Calculated properties

Calculations on the protonolysis reaction RhClI₂(g) + HI(g) → RhI₃(g) + HCl(g) with CCSD(T)//ωB97X-D3(BJ) (remark: the same calculation in ωB97M-V missed its lab check on activation energies; a ground state's spin is unsure; its basis overbinds saddles with such heavy atoms, so the barrier is probably too low) yield a H(TS) − H(separated reactants) at 298 K on the singlet (S = 0) surface of -45.4 kJ mol⁻¹.
With DFT-HSE06, we obtain for a Liᵢ-Sr_Hf pair in monoclinic HfO₂ (P2₁/c) (charge 0, spin 1/2, about C1 symmetry, nucleus: Hf with 7 O at 2.02 to 2.21 Å, 2.2 Å from the atom with the most spin) (remark: this charge is never the stable one; the isotropic part lacks core polarization) a Hf-177 isotropic HFCC of -9.04 MHz and a ¹⁷⁷Hf anisotropic hyperfine parameter b (A∥ = a + 2b) of -0.36 MHz.
With optB88-vdW//rev-vdW-DF2, we obtain for the reaction CN* → C* + N* on Ru/Si-terminated CsCl-type RuSi(110) precovered with 14.4 Si per nm² (0.97 nm² cell) (remark: the same calculation in rev-vdW-DF2 missed its lab check on clean surfaces' barriers; the surface itself rearranges; an adsorbed state may be short-lived; only an estimate, as no saddle converged) a reaction barrier measured from the adsorbed reactant of 1.41 eV.
Calculations on gaseous Nb(O)Et3 (name: triethyloxoniobium) with ωB97X-D3(BJ) yield an energy of zero-point vibrations of 5.312 eV.
Calculations on the reaction Ni(tmeda)Cl2* → NiCl2* + tmeda* on Al/Ni-terminated NiAl(110) precovered with 5.5 C2H5 per nm² (1.64 nm² cell, tmeda: tetramethylethylenediamine) with harmonic transition-state theory on rev-vdW-DF2 (remark: this method missed its lab check on clean surfaces' barriers; the layer has a lower arrangement that the search missed; the search may have missed a lower arrangement of the layer; any barrier to entering the layer is left out; DFT didn't follow the whole path; may be too fast, as any rise to the separated fragments isn't counted) yield a log10 of the reactive sticking probability at 300 °C, assuming no blocking by the layer of -1.6.
Calculations on In at the [1̄11] Σ13 (431) symmetric tilt grain boundary in bcc Mo (A = 1.01 nm² per solute) with DFT-PBEsol (remark: only its sign in r2SCAN was checked against measurements) yield a Rice-Wang strengthening energy per solute atom (positive = strengthening, negative = embrittling), solute left at its as-cleaved site of -1.43 eV.
Calculations on a C atom (in C8H23N4Ti; bonded to 2 H and N, and to 3 W of the surface; one of 2 alike) of reacted Ti(NMe2)4 (split into C8H23N4Ti (on W) and H (on W)) on bare W(110) (coverage 0.88 per nm²) with r²SCAN ΔSCF on r²SCAN+rVV10 geometries (remark: not checked against measurements; other products may be lower) yield a core-level C 1s binding-energy shift (relative to C bonded to 3 H and N in gaseous Ti(NMe2)4, a mean over 8 such atoms, after adding the adsorbate-free surface's work function) of -0.45 eV, an initial-state part of the C 1s shift (relative to C bonded to 3 H and N in gaseous Ti(NMe2)4, a mean over 8 such atoms, after adding the adsorbate-free surface's work function) of 2.85 eV and a final-state (screening) part of the C 1s shift (relative to C bonded to 3 H and N in gaseous Ti(NMe2)4, a mean over 8 such atoms, after adding the adsorbate-free surface's work function) of -3.30 eV.
Calculations on the gas-phase oxidative-addition pathway from IrH(CO)₃ + CH₃OH to IrH₂(CH₃O)(CO)₃ with PW6B95-D3(BJ)//ωB97X-D3(BJ) (remark: the same calculation in ωB97M-V missed its lab check on transition metals' reaction enthalpies) yield a ΔH_rxn at 298 K of 17.5 kJ mol⁻¹.
Calculations on an O atom (bonded to 2 In and 2 Ga; 2.82 Å from the defect) at an O vacancy (charge 0; the missing O was bonded to 2 In and 2 Ga; nearest metals Ga at 1.6 Å, In at 1.8 Å, In at 2.5 Å, Ga at 2.8 Å and Zn at 2.9 Å) in a-In–Ga–Zn–O with cation ratio In:Ga:Zn = 2:3:1 with DFT-r2SCAN (remark: not checked against measurements; a learned potential made the glass; with the core hole its sign may differ) yield an O 1s binding energy shift in the initial-state approximation, relative to the O mean in the pristine film of 0.07 eV and an O 1s binding energy shift without final-state effects, relative to the same atom in the absence of the defect of 0.09 eV.
Calculations on an O atom (bonded to 3 In; 3.38 Å from the defect) at an O vacancy (charge +2; the missing O was bonded to 3 In; nearest metals In at 2.4 Å, In at 2.6 Å, In at 2.8 Å, In at 2.8 Å and Ga at 2.9 Å) in amorphous InGaO_x (In/Ga = 3/1) with DFT-r2SCAN (remark: such values missed their lab check; a learned potential made the glass) yield a nuclear quadrupole coupling constant C_Q of ¹⁷O of 4.65 MHz and an asymmetry parameter of the nuclear quadrupole interaction of 0.31.
With LAK on r²SCAN geometries, we obtain for an O atom (bonded to 4 In; 3.05 Å from the defect) at interstitial H (charge +1; as a hydroxyl; nearest metals In at 2.6 Å, In at 2.6 Å, In at 2.6 Å, Ga at 2.7 Å and In at 2.8 Å) in a-In–Ga–Zn–O with cation ratio In:Ga:Zn = 3:1:1 (remark: such values missed their lab check; a learned potential made the glass; includes a lasting rearrangement of the glass) a nuclear quadrupole coupling constant C_Q of ¹⁷O of 1.85 MHz.
Calculations on the second transition state in the aqueous cleavage of the B-O bond of B(OH)2-OSi(OH)3 (a cluster model of borosilicate glass) by acid hydrolysis with H3O⁺ (2 further explicit waters, etchant at 1 mol/L, associative path; at this point: H transfer) with ωB97M-V/SMD//B3LYP-D4 (remark: a structure keeps a stray imaginary mode) yield a B-O Wiberg bond order (bond to the leaving group) of 0.66, a partial charge on the central B from IAO population analysis of 0.92 e and an intrinsic atomic orbital (IAO) charge of the departing oxygen of -0.82 e.